First-principles data

Within r2SCAN, tetragonal Na4Pd2O (space group I4/mmm) is found to have a cell volume per atom of 16.2 A^3/atom. Within r2SCAN, tetragonal Mn3Al2Si4 (space group I4/mmm) (remark: the magnetic order is undecided) is found to have a largest local moment of 1.07 μB, a magnetization of 0.11 T, an abs((N_↑ − N_↓)/(N_↑ + N_↓)) at EF of 79 % and a ferromagnetic stabilization energy relative to the lowest competing magnetic order of 0.5 meV per magnetic atom. tetragonal MgZnTe2 (space group I-42d) was studied in HSE06, where its calculated direct gap Eg^dir equals 2.72 eV and its calculated fundamental gap including spin–orbit effects equals 2.43 eV. Within PBEsol, tetragonal Zr2Mo3Tc4Pb (space group P4/mmm) is found to have a compression modulus of 186 GPa. Within r2SCAN, wurtzite BeTe (space group P63mc) is found to have a maximum electromechanical coupling coefficient k_t² of 1.3 %, a highest longitudinal piezoelectric charge constant of 3.0 pC/N, a maximum longitudinal piezoelectric stress coefficient of 0.37 C/m2, a max. clamped-film piezoelectric constant e31,f of 0.21 C/m2, a maximum piezoelectric voltage constant g33 of 40.2 mV m/N and a maximum energy harvesting figure of merit e31,f²/ε of 0.6 GPa. Within r2SCAN, tetragonal HfB (space group I41/amd) is found to have a total magnetic moment per atom of 0.00 Bohr magnetons per atom. tetragonal InGaP2 (space group P-4m2) was studied in r2SCAN, where its theoretical density equals 4.47 g/cm^3, its signed distance to the hull of all other phases (positive above) equals 28 meV per atom and its cohesive energy equals 3.43 eV atom⁻¹. Within r²SCAN's bands fitted to HSE06's (with spin-orbit coupling), orthorhombic CsHgScTe3 (space group Cmcm) (temperature: 300, bands: hse06, carriers: holes, doping: 19) is found to have a band gap used in the calculation (HSE06 with spin-orbit coupling) of 1.26 eV. Within r²SCAN+U, TlFeO2 (space group R3m) is found to have a cell volume per atom of 13.6 A^3/atom. Within HSE06, greenockite (CdS) is found to have a calculated direct gap Eg^dir of 2.23 eV and a calculated fundamental gap including spin–orbit effects of 2.21 eV. Experiment gives it a band gap of 2.42 eV (hexagonal) and a band gap of 2.42 eV (wurtzite, at Γ). Within r²SCAN with the coupling to phonons, rhombohedral Sc5Zr3N8 (space group R-3m) is found to have a r2SCAN electronic specific heat coefficient γ, including any spin-orbit correction of 10.08 mJ/(mol K²). Within r²SCAN, for the best-conducting or the mean polarisation, hexagonal Zr2S (space group P63/mmc) (remark: above a zero of ε1 at 0.57 eV that is too damped to count) is found to have a lowest plasmon energy (best-conducting or mean polarization) of 6.38 eV. tetragonal InAlS2 (space group I4/mcm) was studied in r2SCAN, where its total magnetic moment per atom equals 0.00 Bohr magnetons per atom. the trigonal Mg2SiO4 (11-21) surface (space group P-3m1) was studied in r2SCAN (remark: perhaps lowered by a distortion), where its E_surf equals 1.70 J/m^2. monoclinic NbV5O15 (space group Cm) was studied in r2SCAN, where its theoretical density equals 3.55 g/cm^3, its signed distance to the hull of all other phases (positive above) equals 64 meV per atom and its cohesive energy equals 5.94 eV atom⁻¹. BaBeI4 (space group Pnma) was studied in r²SCAN+rVV10, where its total magnetic moment per atom equals 0.00 Bohr magnetons per atom.